0.25 ML O(fcc)/Ir(111)-(2×2), surface Ir atom (bonded to 9 Ir, and to Si of the adsorbate; 1.2 Å below the adsorbate-free surface's top heavy atom) beside reacted SiBr4 (split into Br2Si (on Ir and O) and 2 × Br (on Ir)), surface coverage 0.98 nm⁻²
functional: r2SCAN ΔSCF on r2SCAN+rVV10 geometries
remark: its lab check passed, but had no case like this; other products may be lower
core-level Ir 4f7/2 binding energy (from the Fermi level, calibrated to one measured line): 60.53 eV
core-level Ir 4f7/2 binding-energy shift (relative to the substrate's own line): -0.28 eV
initial-state part of the Ir 4f7/2 shift (relative to the substrate's own line): -0.47 eV
final-state (screening) part of the Ir 4f7/2 shift (relative to the substrate's own line): 0.19 eV